Task: estimate the PBEsol result for YH<sub>2</sub>F [P4/mmm].
Answer: Hill-averaged shear modulus G<sub>H</sub> 20.09 GPa, Hill-averaged Young's modulus 52.82 GPa, elastic stiffness constant C<sub>11</sub> 99.73 GPa, elastic stiffness constant C<sub>12</sub> 3.62 GPa and elastic stiffness constant C<sub>13</sub> 6.33 GPa